Simulation summary

r²SCAN gives Al replacing Y adjacent to Hf replacing Y in cubic Y$_2$O$_3$ (q = +1, sites: Y (6 O at 2.25–2.33 Å) and Y (6 O at 2.28 Å)) a Bader atomic charge at a single Y site (distance to defect centre: 4.6 Å) of 2.20 e.